- YF3(010), reaction Y* + 3 F* + 3 SiH4(g) → Y vacancy + YH3(g) + 3 SiH3F(g) at a top Y atom (originally bonded to 8 F), 1.66 nm² cell: rev-vdW-DF2//r²SCAN+rVV10 (remark: r2SCAN+rVV10 missed its lab check on which materials etch) overall reaction energy per atom removed 9.70 eV